- gas-phase dissociative ionization e⁻ + B(CH2Ph)Cl2 → BCl2 + CH2Ph⁺ + 2 e⁻: ωB97M-V//ωB97X-D3(BJ) (remark: not checked against measurements) thermochemical threshold energy at 0 K 11.20 eV
- rock salt GaN with Mg on 16.7% of the cation sites and Ti on 16.7% of the cation sites, stress-free, one quasi-random Ga32Mg8Ti8N48 cell: DFT (PBEsol) (remark: the same calculation in HSE06 missed its lab check) computed band gap (counting any defect levels) 1.5 eV
- monoclinic hafnium oxide in P2₁/c, Mo at the Hf position, charge -1, spin 3/2, about C1 symmetry, nucleus: Mo with 6 O at 2.02 to 2.24 Å, part of the defect and with the most spin: HSE06 hybrid DFT net spin on the atom (in its Voronoi cell) 2.445 electrons, net s spin on the atom (in its PAW sphere) 0.009 electrons, net p spin on the atom (in its PAW sphere) -0.003 electrons, net d spin on the atom (in its PAW sphere) 2.174 electrons, net f spin on the atom (in its PAW sphere) 0.002 electrons
- alpha-Al2O3 in R-3c, Ru on Al's site, in its lowest form at each charge: HSE06 hybrid DFT (remark: the supercell may bias an open shell's anisotropy; not checked against measurements) transition level above the valence band top at a hydrostatic volume change of -1.5% (+1/0) 2.720 eV, transition level above the valence band top at a hydrostatic volume change of +1.5% (+1/0) 2.705 eV, transition level above the valence band top at -2% biaxial strain in the (001) plane (+1/0) 2.673 eV, transition level above the valence band top at +2% biaxial strain in the (001) plane (+1/0) 2.528 eV, transition level above the valence band top at -1% strain under uniaxial stress along [100] in the most favourable orientation (+1/0) 2.721 eV, transition level above the valence band top at +1% strain under uniaxial stress along [100] in the most favourable orientation (+1/0) 2.689 eV
- amorphous SiO2 with 4.1 OH per nm², C atom (in a molecule with no bond to the surface; bonded to 3 H and C) of intact adsorbed SiMe3(OEt), coverage 0.69 per nm²: PBEsol ΔSCF on r²SCAN+rVV10 geometries (remark: its lab check passed, but had no case like this; one small patch, and a learned potential made the glass; the surface is metastable, as it has a lower form) core-level C 1s binding energy (from the vacuum level of the adsorbate-free surface, calibrated to one measured line) 290.26 eV
- polar orthorhombic (Pca21) HfO2 with In on 3.12% of the cation sites and Ta on 3.12% of the cation sites, stress-free, one quasi-random Hf30InTaO64 cell, uniform polarization reversal with the polar and spacer layers swapping roles: r²SCAN+rVV10 volume per cation site (at the transition state) 35.16 Å³, computed band gap (at the transition state) 4.7 eV
- amorphous 3:1:2 indium-gallium-zinc oxide, O atom (bonded to 3 In and 1 Zn; 1.91 Å from the defect) at interstitial H (charge -1; as a hydroxyl; nearest metals In at 2.3 Å, In at 2.4 Å, In at 2.4 Å, In at 2.8 Å and In at 2.9 Å): HSE06 on r²SCAN geometries (remark: such values missed their lab check; a learned potential made the glass; it may ionize in a larger cell; metals trap two of the electrons, and in HSE06 such forms are almost never as stable as charge +1) quadrupole coupling C_Q of ¹⁷O 3.26 MHz
- low-density amorphous InGaZnO₄ (5.53 g/cm³), O atom (bonded to 2 In and 2 Ga; 3.20 Å from the defect) at interstitial H (charge -1; as H on metal; nearest metals Zn at 1.7 Å, Ga at 1.8 Å, Zn at 2.2 Å, Ga at 2.9 Å and Ga at 3.1 Å): r2SCAN meta-GGA (remark: not checked against measurements; a learned potential made the glass; usually not the lowest form at this charge; without the cell's charged background, about 0.2 eV higher per unit of positive charge; with the core hole its sign may differ) initial-state O 1s binding-energy shift (relative to its element's mean in the defect-free film) 0.10 eV, initial-state O 1s binding-energy shift (relative to the same atom without the defect) -0.03 eV